DFT results

Calculations on Al2Cu5Mn (P4/mmm, no. 123) with r2SCAN+SOC yield a Mn orbital moment for magnetization along the c axis of 0.012 μB and a Mn orbital magnetic moment (spin quantization axis along a) of 0.008 μB.

Calculations on CuNiFe (P4/nmm, no. 129) with r2SCAN+SOC yield a Fe orbital moment for magnetization along the c axis of 0.053 μB, a Cu orbital moment for magnetization along the c axis of 0.002 μB, a Fe orbital magnetic moment (spin quantization axis along a) of 0.052 μB and a Cu orbital magnetic moment (spin quantization axis along a) of 0.000 μB.